First-principles data

Compound & Space group & Functional & Remark & Result \\
\hline
K2TiRuF6 & Fm-3m & r2SCAN+D3(BJ)-ATM & doubtful & maximum local spin moment 2.460 Bohr magnetons \\
Pb2ZnSnTe4 & P4mm & vdW-DF3-opt2 & - & calculated bandgap energy 0.00 eV \\